{"compound": "(001)-oriented Cu2Ag3 surface", "space_group": "P4/nmm", "method": "r²SCAN", "surface energy [J/m2]": 1.00}
{"compound": "(310)-oriented BaAg8Al4 surface", "space_group": "I4/mmm", "method": "r²SCAN", "surface energy [J/m2]": 0.89}
{"compound": "(1-11)-oriented Cu4Au3Al2 surface", "space_group": "P-1", "method": "r²SCAN", "surface energy [J/m2]": 1.22}
{"compound": "(100)-oriented TiCoGa5 surface", "space_group": "P4/mmm", "system": "spin polarisation off", "method": "r²SCAN", "surface energy [J/m2]": 1.15}
{"compound": "(001)-oriented CeRhAl4Si2 surface", "space_group": "P4/mmm", "method": "r²SCAN", "surface energy [J/m2]": 1.08}
{"compound": "(100)-oriented InGaSeS2 surface", "space_group": "Cc", "method": "r²SCAN", "surface energy [J/m2]": 0.30}
{"compound": "(001)-oriented Lu2HgO4 surface", "space_group": "C2/m", "method": "r²SCAN", "surface energy [J/m2]": 0.67}
{"compound": "(001)-oriented SrMo5O8 surface", "space_group": "P21/c", "method": "r²SCAN", "surface energy [J/m2]": 1.12}
{"compound": "(001)-oriented Ca2CdAs2 surface", "space_group": "Cmc21", "method": "r²SCAN", "remark": "may be polar", "surface energy [J/m2]": 0.76}
{"compound": "(102)-oriented BaNd2ZnO5 surface", "space_group": "I4/mcm", "method": "r²SCAN", "surface energy [J/m2]": 1.12}
{"compound": "(110)-oriented Ba3BiO surface", "space_group": "Pm-3m", "method": "r²SCAN+rVV10", "surface energy [J/m2]": 0.51}
{"compound": "(011)-oriented Zr2PtSi2 surface", "space_group": "Immm", "method": "r²SCAN", "surface energy [J/m2]": 1.96}
{"compound": "Ag2CdSnSe2S2", "space_group": "C2", "system": "(11-1) surface", "method": "r²SCAN", "surface energy [J/m2]": 0.34}
{"compound": "(116)-oriented Nb2Pd surface", "space_group": "I4/mmm", "method": "r²SCAN", "surface energy [J/m2]": 2.05}
{"compound": "NdScO3", "space_group": "Pnma", "system": "(120) surface", "method": "r²SCAN", "surface energy [J/m2]": 1.61}
{"compound": "(100)-oriented NaTaS5 surface", "space_group": "P21/c", "method": "r²SCAN", "surface energy [J/m2]": 0.10}
{"compound": "(110)-oriented Cu2Al surface", "space_group": "I4/mmm", "method": "r²SCAN", "surface energy [J/m2]": 1.28}
{"compound": "SrMgMn(PO4)2", "space_group": "P-1", "system": "(-111) surface", "method": "r²SCAN+U", "surface energy [J/m2]": 0.65}
{"compound": "(110)-oriented Ga8SbP7 surface", "space_group": "F-43m", "method": "r²SCAN", "surface energy [J/m2]": 0.78}
{"compound": "(210)-oriented AuSb surface", "space_group": "Fm-3m", "method": "r²SCAN+rVV10", "surface energy [J/m2]": 0.77}
{"compound": "(40-1)-oriented Li2SrBr4 surface", "space_group": "C2/m", "method": "r²SCAN+rVV10", "surface energy [J/m2]": 0.27}
{"compound": "(211)-oriented Nb3P surface", "space_group": "Pm-3n", "method": "r²SCAN", "surface energy [J/m2]": 1.95}
{"compound": "(011)-oriented Zr6ON2 surface", "space_group": "Pnnm", "method": "r²SCAN", "surface energy [J/m2]": 1.93}
{"compound": "(30-1)-oriented Ag2B2SeS3 surface", "space_group": "C2", "method": "r²SCAN", "surface energy [J/m2]": 0.30}